Task: estimate the DFT (r2SCAN) result for the (001) surface of Ca2BN2F (space group Pnma) (9.9 Å film).
Answer: ionization energy 4.5 eV

Task: estimate the rev-vdW-DF2 result for Sn3Te2S2 (space group P-1).
Answer: density of states within about 0.4 eV of the Fermi level 0.380 states/eV per atom

Q: What does hybrid DFT (HSE06) give for the Pu-In compound PuIn (space group P4/mmm)?
A: The net magnetic moment is 2.8 μB/atom.

Task: estimate the r2SCAN+D3(BJ) result for a neutral F interstitial in Mg3Zn5S5Se3 (space group P3m1) (48-atom cell) (remark: doubtful: the moment doesn't fit the electron count, so bands are partly filled on this k-mesh).
Answer: net spin moment of the cell 0.676 μB and largest spin moment on one atom 0.140 μB

Task: estimate the DFT-PBEsol result for the (100) surface of Mg2AgGaSe4 (magnesium silver gallium selenide) (space group I-42m) (film thickness 11.9 Å).
Answer: electron affinity 4.9 eV

Task: estimate the hybrid DFT (HSE06) result for the La_Sr defect in Sr-Ca-Ga compound SrCa2Ga2 (space group I4/mmm) (1 out of 5).
Answer: density of states within about 0.4 eV of the Fermi level 0.668 states/eV per atom

Task: estimate the MACE-MPA-0 (machine-learned potential) result for the Ti-Ni-Zn compound Ti2Ni2Zn3 (space group R-3m) (remark: without LO-TO splitting).
Answer: highest zone-center phonon frequency 243 cm-1

Q: What does DFT (r2SCAN) give for the Al_Mg defect in Sr-Mg-Rh compound SrMg2Rh2 (space group I4/mmm) (1 out of 10)?
A: The substitution energy is -1.3 eV.

Q: What does r2SCAN+D3(BJ)-ATM give for the (010) surface of AgH3NBr (space group P21/m) (film thickness 14.8 Å)?
A: The surface energy is 0.2 J/m2.

Q: What does PET-OMat-S (machine-learned potential) give for Hg substituting for In (9-fold site) in Y3PtIn5 (space group P31m) (1 in 15)?
A: The substitution energy is 0.0 eV.

Task: estimate the HISS result for the Ga_Si defect in NbSiSe (space group P4/nmm) (1 out of 8).
Answer: density of states within about 0.4 eV of the Fermi level 0.297 states/eV per atom

Task: estimate the DFT-PBEsol result for CaPdSeO6 (space group P312).
Answer: theoretical band gap 1.8 eV